DFT results

At the r²SCAN level, InGaAsSb (No. 25) ([100] axis strained uniaxially by -1.5%) (remark: without LO-TO splitting) shows a highest Γ-point phonon frequency of 240 1/cm. At the rVV10 level, CrGa2S4 (No. 164) (-1.5% biaxial strain parallel to (0001)) (remark: without LO-TO splitting) shows a highest Γ-point phonon frequency of 377 1/cm. At the HSE06 level, MoCo (No. 123) (+1% biaxial strain parallel to (001)) (remark: without LO-TO splitting) shows a highest Γ-point phonon frequency of 246 1/cm. At the r²SCAN level, KAu (Fm-3m) (remark: without LO-TO splitting) shows a highest Γ-point phonon frequency of 101 1/cm. At the MACE-MPA-0 (machine-learned potential) level, SrPdAuSi2 (No. 119) ([110] axis strained uniaxially by +2.4%) (remark: without LO-TO splitting) shows a highest Γ-point phonon frequency of 313 1/cm. At the r²SCAN level, MgCdZn2Se2S2 (C2) (-1.5% biaxial strain in the (001) plane) (remark: without LO-TO splitting) shows a highest Γ-point phonon frequency of 366 1/cm. According to HSE06, SrAgO2 (P4/mmm) (+0.8% uniaxial strain along [001]) (remark: without LO-TO splitting) has a highest Γ-point phonon frequency of 559 1/cm. According to GGA-PBEsol, AuInSn (P63mc) (remark: without LO-TO splitting) has a highest Γ-point phonon frequency of 129 1/cm. According to PET-MAD-S 1.6 (machine-learned potential), Zn3WN4 (No. 121) (remark: without LO-TO splitting) has a highest Γ-point phonon frequency of 852 1/cm. At the r²SCAN level, mercury peroxide (No. 205) (at 15 GPa) (remark: without LO-TO splitting) shows a highest Γ-point phonon frequency of 880 1/cm. According to r²SCAN, CdCoNiPb (No. 216) (remark: without LO-TO splitting) has a highest Γ-point phonon frequency of 161 1/cm. At the HSE06 level, TiVGe (No. 139) (remark: without LO-TO splitting) shows a highest Γ-point phonon frequency of 327 1/cm.